DFT results

According to LAK, ZrMoSn2S4Se4 (P3m1) (remark: doubtful: it includes the strain energy of another functional's geometry) has an E_f of -0.7 eV per atom. According to LDA, Co2Fe3 (Fmmm) (remark: doubtful: it includes the strain energy of another functional's geometry) has an E_f of 0.1 eV per atom. According to LAK, CuNi (Cmmm) (remark: doubtful: it includes the strain energy of another functional's geometry) has an E_f of 0.2 eV per atom. At the rev-vdW-DF2 level, PSe3Sn (C2/m) shows an E_f of -0.2 eV per atom. At the PET-OMat-S (machine-learned potential) level, AlHf4N3 (P6_3/mmc) shows an E_f of -1.5 eV per atom. According to SevenNet-l3i5 (machine-learned potential), Au4BeO6 (R-3m) has an E_f of -0.3 eV per atom. According to GGA-PBEsol, HfNbO8Ti2 (C222) has an E_f of -3.1 eV per atom. At the GGA-PBE level, InNaO (P4/mmm) shows an E_f of -0.9 eV per atom. According to r2SCAN+rVV10, TiSnSe4 (P2/m) (remark: doubtful: it includes the strain energy of another functional's geometry) has an E_f of -0.8 eV per atom. According to rev-vdW-DF2, BaPdCdGa2 (P4/nmm) (remark: doubtful: it includes the strain energy of another functional's geometry) has an E_f of -0.5 eV per atom. According to SevenNet-l3i5 (machine-learned potential), Nb5MoC3N3 (P3m1) has an E_f of -0.6 eV per atom. At the GGA-PBE level, Na2Si2O5 (P4/mmm) shows an E_f of -2.2 eV per atom. Measurements on Na2Si2O5 (phase not stated) find a formation enthalpy of -2398 kJ/mol (298 K). According to WC, GeOScTa (P-6m2) (remark: doubtful: it includes the strain energy of another functional's geometry) has an E_f of -1.2 eV per atom. At the GGA-PBE level, O2Sb2WZr (Cm) shows an E_f of -1.0 eV per atom. According to GGA-PBE, AgBr2K (P-3m1) has an E_f of -1.1 eV per atom. According to MACE-MPA-0 (machine-learned potential), Al2Bi2Ga3P3 (R3m) has an E_f of -0.2 eV per atom. At the GGA-PBE level, Pb2HfSnO6 (P4/mmm) shows an E_f of -1.9 eV per atom. At the GGA-PBEsol level, ordered IrGe0.25Si0.75 (R3) shows an E_f of -0.5 eV per atom. According to rSCAN, AsC3Hf3Zr (Pmmm) (remark: doubtful: it includes the strain energy of another functional's geometry) has an E_f of -1.0 eV per atom. According to GGA-PBE, ordered Hf0.125Ti0.875Si (Cm) (remark: doubtful: it includes the strain energy of another functional's geometry) has an E_f of -0.8 eV per atom. At the GGA-PBE level, NbO3Sr (Imma) (remark: doubtful: it includes the strain energy of another functional's geometry) shows an E_f of -2.8 eV per atom. According to GGA-PBE, CoRuGeSi (P21) has an E_f of -0.4 eV per atom. According to PBE+D3(BJ), Re4S5Se3 (Cm) has an E_f of -0.4 eV per atom. At the GGA-PBE level, ClHOSn (Pmm2) shows an E_f of -0.9 eV per atom. At the PET-OMAD-S (machine-learned potential) level, Sc6InB2Sb (P4/mmm) shows an E_f of -0.6 eV per atom. According to LDA, O7Si2SnZn (C2) (remark: doubtful: it includes the strain energy of another functional's geometry) has an E_f of -2.5 eV per atom. According to GGA-PBEsol, ferruccite (sodium tetrafluoroborate) has an E_f of -3.0 eV per atom. As measured, NaBF4 (Cmcm) has a formation enthalpy of -1844.7 kJ/mol (298 K). According to r²SCAN, Mn2O6ScY (P-3m1) (remark: doubtful: it includes the strain energy of another functional's geometry) has an E_f of -3.0 eV per atom. At the GGA-PBE level, NbVP2 (Imm2) shows an E_f of -0.9 eV per atom. According to PET-OMat-S (machine-learned potential), CSiTaZr (R3m) has an E_f of -0.6 eV per atom. At the GGA-PBEsol level, AsGa2P2Sb (Imm2) shows an E_f of 0.0 eV per atom. According to SevenNet-0 (machine-learned potential), Au2BiGaGd2 (P-6m2) has an E_f of -0.7 eV per atom.